Within B1WC, triclinic Zn4As5P3 in P1, No. 1 (remark: doubtful: it includes the strain energy of another functional's geometry) is found to have a mixing energy relative to ZnP2 and ZnAs2 in the Pna21 structure of 18.25 meV per atom.